Within rSCAN, Al2AsSb (P-4m2, #115) ((001) in-plane biaxial strain of +2.4%) is found to have a strain energy of 9.018 meV/atom and a ⟨σ∥⟩ (tension positive) of 2.271 GPa.